[SCAN] La2YLuO6 (R3) (remark: doubtful: it includes the strain energy of another functional's geometry): energy of mixing ΔE_mix (reference states: LaLuO3 and LaYO3, both in space group R-3) = 0.387 meV/atom